DFT results

Crystal	Symmetry	Case	Functional	Remark	Formation energy from the elements [eV atom⁻¹]
Ga6AlAs6Sb	R3m	-	rSCAN	doubtful: it includes the strain energy of another functional's geometry	-0.43
K3SiBr7	P4/mbm, No. 127	-	r2SCAN	-	-1.48
WSnTe4	Cm, No. 8	-	rVV10	-	0.16
Zr2W3TiC6	P4mm, No. 99	-	PBEsol	-	-0.38
YRu3B2	P6/mmm, No. 191	-	BEEF-vdW	-	-0.46
ZnGa2AsPO7	R3, No. 146	-	AM05	doubtful: it includes the strain energy of another functional's geometry	-1.38
Al3In2P2Sb3	Cm	-	optB88-vdW	doubtful: it includes the strain energy of another functional's geometry	-0.29
Sr2Ir	C2/m, No. 12	-	PET-OMAD-S (machine-learned potential)	-	-0.08
Al2Ge2O7	C2/c	-	PBEsol	-	-2.33
Cs2AuCuTe2	C2/m, No. 12	-	PET-OMat-S+D3(BJ) (machine-learned potential)	-	-0.56
Sn4SSe2Te	I-4m2, No. 119	-	PET-MAD-S 1.6 (machine-learned potential)	-	-0.35
YTiNi	Pnma, No. 62	-	r2SCAN	-	-0.26
Ti4PdCu	P4/mmm, No. 123	-	BLYP	-	-0.29
TaNi6Cd	P4/mmm, No. 123	-	PBEsol	-	-0.19
NiTiSb2O8	Cmmm, No. 65	-	PBEsol	-	-1.79
NiLiAs	F-43m, No. 216	-	PBEsol	-	-0.37
Au2SiSe3	Cmc21	-	PBEsol+D3(BJ)	doubtful: it includes the strain energy of another functional's geometry	-0.01
Nb2Rh2In	I4/mmm	-	LDA	-	-0.35
LiVPtZn	F-43m, No. 216	-	optB88-vdW	-	-0.40
CrFe5Ni	R3m, No. 160	-	r2SCAN	doubtful	0.18
HfVMo2N2	Amm2, No. 38	-	RPA@r2SCAN	doubtful: it includes the strain energy of another functional's geometry	-0.63
Heusler ZrRh2Sn	Fm-3m	-	PET-OMat-S (machine-learned potential)	-	-0.73
Co4Pd	R-3m, No. 166	ferromagnetic	LDA	doubtful: it includes the strain energy of another functional's geometry	0.11
Ca4Cu8SnGeAs6	I-42m, No. 121	-	r2SCAN	-	-0.55